DFT results

Si$_{2}$N$_{2}$O, silicon recoil atom, sinoite-type, a > b > c, 3 N + 1 O coordinated site, 200 atoms, T = 0 K, PKA direction [0.15 0.22 -1], 48° off the closest bond, passing 0.8 Å from the N atom 3.1 Å ahead
functional: r²SCAN molecular dynamics
farthest excursion of the struck atom (after a recoil of 11.9 eV): 1.26 Å
farthest excursion of the struck atom (after a recoil of 14.3 eV): 1.36 Å
farthest excursion of the struck atom (after a recoil of 17.2 eV): 1.48 Å
farthest excursion of the struck atom (after a recoil of 20.6 eV): 1.60 Å
farthest excursion of the struck atom (after a recoil of 24.8 eV): 1.71 Å
farthest excursion of the struck atom (after a recoil of 29.7 eV): 1.82 Å